Computed values

Within PBEsol, a 5-atom Sn cluster on CH$_{3}$-terminated Si(111), with one CH$_{3}$ per top-layer Si atom (lowest form found, unreacted with the surface) (remark: the same calculation in r2SCAN+rVV10 missed its lab check; the program warned about an electronic state) is found to have an E$_{b}$ = (E$_{slab}$ + n E$_{atom}$ − E$_{cluster}$/slab)/n of 2.74 eV.
Within PBEsol, a cluster of 3 Nb atoms on α-cristobalite SiO$_{2}$(101) with 4.9 surface F per nm² (lowest form found, unreacted with the surface) (remark: the same calculation in r2SCAN+rVV10 missed its lab check; a much lower form may have been missed; rests on an intact structure that is metastable against reacting with the surface; the program warned about an electronic state; the flat form isn't level) is found to have an E$_{b}$ = (E$_{slab}$ + n E$_{atom}$ − E$_{cluster}$/slab)/n of 4.04 eV.